At the HISS level, V₁₀ScZr [C2/m, #12] shows a computed energy band gap of 0.0 eV.

At the HSE level, MgB₂Se₃S [Cm, #8] shows a computed energy band gap of 2.3 eV.

At the HSE12 level, RuCoCaGe₂ [I4̄m2, #119] shows a computed energy band gap of 0.0 eV.

At the HSE level, NbS [Cm, #8] shows a computed energy band gap of 0.0 eV.

According to HSE, InAl2BN4 [P-42m] (+3% biaxial strain in the (001) plane, other dimensions held) has a computed energy band gap of 2.9 eV.

According to GGA-PBEsol, WMnCrAl [F-43m] has a computed energy band gap of 0.0 eV.

According to GGA-PBEsol, Al₅GaSbAs₅ [P3m1, #156] (-4.5% biaxial strain in the (0001) plane) has a computed energy band gap of 0.0 eV.

At the HSE level, tetragonal SrC₂ [I4/mmm, #139] (-3% biaxial strain in the (001) plane) shows a computed energy band gap of 2.7 eV.

At the DSH level, Tl₂YLaTe₂S₂ [P2/m, #10] shows a computed energy band gap of 1.3 eV.

At the HISS level, Cd2C [Fm-3m] shows a computed energy band gap of 0.0 eV.

According to HSE, InZnAgMn [P4mm, #99] (-2.25% uniaxial strain along [110], other dimensions held) (remark: doubtful: it relaxed to a cell whose proportions differ from the given one's by over 8%) has a computed energy band gap of 0.0 eV.

At the MN15-L level, Ga₄InSb₅ [I4̄m2, #119] shows a computed energy band gap of 0.6 eV.